Calculated properties

Within r2SCAN, Li2TeF6 (P31m) is found to have a net moment of 0.00 μB per atom. Co$_3$CrO$_8$H$_4$ (Pm) was studied in r2SCAN+rVV10, where its net moment equals 0.00 μB per atom.